{"compound": "InGaZnO₄ (amorphous, quench rate = 270 K/ps)", "system": "O atom (bonded to 1 In, 2 Ga and 1 Zn at 1.90 to 2.27 Å), defect-free, melt-quenched sample 7", "method": "HSE06 on r2SCAN geometries", "remark": "such values missed their lab check; a learned potential made the glass; the sign means little, as η is near 1", "¹⁷O quadrupole coupling constant (C_Q) [MHz]": -2.20}